At the DFT-PBEsol level, a tetragonal RuO2(001) slab (space group P4_2/mnm, tetragonal) (10.8 Å thick film) shows a work function of 4.37 eV. Experimentally, RuO2 (tetragonal, P42/mnm) has a work function of 5.2 eV.

According to DFT-r2SCAN, triclinic Ga3Al3As4P2 (space group P1, triclinic) has a formation energy of -0.57 eV per atom.

According to DFT-PBE, rhombohedral ordered Cd0.2Zn0.8S0.6Te0.4 (space group R3m, rhombohedral) (remark: without LO-TO splitting) has a highest zone-center phonon of 315 cm⁻¹.

According to HSE06@PBE, an orthorhombic Li2PdO2(010) slab (space group Immm, orthorhombic) (7.6 Å thick film) has a calculated band gap of 2.77 eV.

At the DFT-PBE level, the neutral H_{i} defect in rhombohedral ZrTaCN (space group R3m, rhombohedral) (28-atom supercell) shows a largest shift of a host atom of 0.144 Å.

According to MACE-MPA-0 (machine-learned potential), a sheet of SnGeTeSe3 (remark: doubtful: the cell and its end members may not have kept one structure) has an energy of mixing from SnGeSe4 and SnGeTe4 as such sheets of -4.370 meV/atom.

At the DFT-PBEsol level, Fe substituting for Ga (site 2 of 4) in InGa4AlN6 (space group P3m1) (8.33% Fe) shows a lattice constant a of 3.224 Å, a lattice constant c of 15.82 Å, a mean distance from the doped site to its 4 nearest neighbours of 1.971 Å and a change in volume per atom of 0.092 %.

According to DFT-PBEsol, a tetragonal TiTaRu2(110) slab (space group P4/mmm, tetragonal) (4.3 Å thick film) has a mean distance to the nearest neighbour of 2.554 Å, a distance between the film's outermost nuclei of 2.171 Å and a shortest distance between two atoms of 2.550 Å.